Calculated properties

[PBEsol ΔSCF on r2SCAN+rVV10 geometries] bare MgO (100) substrate, surface Mg atom (bonded to 5 O, and to O of the adsorbate; 0.1 Å above the adsorbate-free surface's top heavy atom; one of 4 alike) beside intact adsorbed Ti(OiPr)4, adsorbate coverage of 0.57 per nm² (remark: its lab check passed, but had no case like this; its calibration, in a metal, may not carry over): BE(Mg 2p3/2) relative to E_vac of the surface prior to adsorption (single-line experimental calibration) = 53.60 eV